Computed values

In6MoO12 (indium molybdenum oxide) (R-3), antisite molybdenum on the indium sublattice (MoIn) by r2SCAN with HSE06 band edges (remark: further charges may be stable) → transition level above valence band (+2/0) 3.22 eV, transition level below conduction band (+2/0) 0.45 eV
Ba3(VO)2(PO4)4 (P-1), silicon-on-vanadium substitution (Si_V), in equilibrium with the phases into which the crystal would decompose by r2SCAN with HSE06 band edges → formation energy with Fermi level in mid gap 2.00 eV
Mg-Pt-Zn compound Mg2Pt2Zn (Immm) by r2SCAN → field gradient Vzz (Pt) -41.3 ×10²¹ V/m², field gradient's asymmetry (Pt) 0.45
Al2SeS2 (I41md) by r2SCAN+rVV10 and r2SCAN → hole polaron mass 4.0 m_e
BaFeF6 (R-3m) by HSE06 → theoretical least direct gap 1.22 eV
Ba-Au compound Ba2Au (C2/m), 197Au Mössbauer effect by r2SCAN+rVV10 → quadrupole splitting (Au) -0.78 mm/s, field gradient Vzz (Au) -7.19 ×10²¹ V/m², field gradient's asymmetry (Au) 0.42
hexagonal manganese monoantimonide by r2SCAN + spin-orbit coupling → orbital moments (spins along c, Mn) 0.027 μB, orbital moments (spins along c, Sb) 0.019 μB, orbital moments (spins along a, Mn) 0.039 μB, orbital moments (spins along a, Sb) 0.018 μB
La2ZnGe (lanthanum zinc germanide) (P21/m) by r2SCAN → volume 27.4 Å³ per atom
In0.25Al0.4375Ga0.3125N/In0.125Al0.3125Ga0.5625N interface, strained to GaN (10−10) by HSE06 + spin-orbit coupling (remark: this method failed a lab check: barrier for holes) → hole barrier from the first layer into the second -0.077 eV
Y3Cu3Sb4 (yttrium copper antimonide) (I-43d) by GW (G0W0@r2SCAN) → theoretical least direct gap 0.70 eV, theoretical band gap with spin-orbit coupling 0.56 eV, theoretical least direct gap with spin-orbit coupling 0.61 eV
CoTi4S8 (C2/m), neutral Ti vacancy, site 4h at 0 0.26 0.5, Ti-rich by r2SCAN (remark: ends as Co on Ti's site, 4.5 Å from a vacancy of Co) → defect formation energy 4.27 eV
Sc3CoCu (Fmmm) by r2SCAN + spin-orbit coupling → magnetic anisotropy constant 0.0004 MJ/m³
tetragonal BiOF (001) contacted by tetragonal TiH2 (101) by r2SCAN+rVV10 with HSE06 band edges (remark: this method failed a lab check: a barrier's change between two metals on one substrate) → electron barrier -0.04 eV
SrFeCuAs2 (strontium iron copper arsenide) (I-4m2) by r2SCAN + spin-orbit coupling → magnetic anisotropy constant 0.041 MJ/m³, magnetic anisotropy energy 0.025 meV per magnetic atom
triclinic bismuth orthoniobate, oxygen self-interstitial (O_i), in the growth that favours it most by r2SCAN with HSE06 band edges (remark: further charges may be stable) → formation energy with Fermi level in mid gap 1.04 eV
Fe3Pt (Pmmm) by r2SCAN → field gradient Vzz (Pt) 6.88 ×10²¹ V/m², field gradient's asymmetry (Pt) 0.36
Ca2NiRuO6 (calcium nickel ruthenium oxide) (C2/m) by r2SCAN → Curie Weiss temperature 111 K
BaTe4O9 (C2/c), C on O's site, site 8f at 0.01 0.5 0.06, in the growth that favours it most by r2SCAN with HSE06 band edges (remark: further charges may be stable) → formation energy with Fermi level at valence band top (charge +3) 0.17 eV, formation energy with Fermi level at valence band top (charge +2) 1.51 eV
MgZnGeO4 (P4122) by r2SCAN → hole polaron mass 4.7 m_e
Y4C2O (Imma) by r2SCAN → plasma frequency 1.79 eV, rms Fermi velocity 3.13 ×10⁵ m/s, resistivity times mean free path 50.9 ×10⁻¹⁶ Ω m², lowest plasma frequency 1.48 eV, highest plasma frequency 2.14 eV, resistivity times mean free path along best axis 34.6 ×10⁻¹⁶ Ω m²
Co71Nb13B16 glass (at.%) by r2SCAN (remark: a learned potential made the glass; the density missed its lab check) → mean coordination by solid-angle shells 12.120, mean bond length by solid-angle shells 2.483 Å
Y-Ni-Pt compound Y2NiPt (Pmn21) by r2SCAN → field gradient Vzz (Pt) -17.2 ×10²¹ V/m², field gradient's asymmetry (Pt) 0.99
CsFe(SeO4)2 (P-3m1) by r2SCAN + spin-orbit coupling → magnetic anisotropy constant 0.029 MJ/m³, magnetic anisotropy energy 0.039 meV per magnetic atom
BaBiSbO6 (P-31c), tungsten-on-bismuth substitution (WBi), in equilibrium with the phases into which the crystal would decompose by r2SCAN with HSE06 band edges → formation energy with Fermi level at valence band top (charge +1) -0.91 eV